Calculated properties

Q: What does DFT-HSE06 give for CsSbO(OH)4 (I222, No. 23)?
A: The volume is 11.6 A^3/atom.

Task: estimate the DFT-r2SCAN result for ScNbAs2 (P6_3/mmc, No. 194).
Answer: volume 19.3 A^3/atom

Q: What does an optimally tuned hybrid (PBE-based) give for HfSn2SeS5 (P3m1, No. 156)?
A: The optimally tuned αSR is 32.1 % and the spread of the WF selected for tuning is 2.69 Å².

Q: What does r²SCAN+rVV10 give for RePt6Cu2 (P-3m1)?
A: The photon-energy span of the hyperbolic band is 0.00 eV, the CIELAB chroma C*ab is 2, the CIELAB lightness is 86, the a* is 1, the CIELAB yellow-blue coordinate b* is 2 and the smallest eigenvalue of the plasma frequency tensor is 3.67 eV.

Task: estimate the DFT-r2SCAN result for TiTcSb (I4/mmm, No. 139).
Answer: net magnetization 0.00 μB/atom

Task: estimate the DFT-r2SCAN result for SnGeO3 (R-3, No. 148).
Answer: volume 15.4 A^3/atom

Task: estimate the phonons alone in PBEsol, at 300 K result for Sr2Cu2I (P-6m2, No. 187).
Answer: electron mean free path λ (300 K) 11.1 nm

Task: estimate the a fit to the RPA's screening (on r²SCAN's bands) result for Cs2RbHgH4F (I4/mcm, No. 140).
Answer: range-separation parameter of the model dielectric function 1.19 Å⁻¹

Task: estimate the DFT-r2SCAN result for YScAl2C2O2 (R-3m, No. 166).
Answer: high-frequency dielectric constant 8.28, min. optical phonon freq. 122 cm⁻¹, wavenumber of the highest vibrational mode at the Brillouin zone center with TO–LO splitting 762 cm⁻¹, maximum refractive index n over all polarization directions 2.98 and maximum principal value of the scandium Born effective charge tensor 5.65 e

Task: estimate the DFT-r2SCAN result for Li2PtP (P3m1).
Answer: ρ(300 K) for 8 nm × 8 nm wire from r2SCAN 20.3 uOhm cm

Q: What does r²SCAN's bands fitted to HSE06's (with spin-orbit coupling) give for CdZnGeS4 (I-4, No. 82)?
A: The Eg of the adopted band structure in HSE06 with spin-orbit interaction is 3.02 eV.

Q: What does r²SCAN+rVV10 give for Cr2SnS4 (P2/m)?
A: The volume is 20.0 A^3/atom.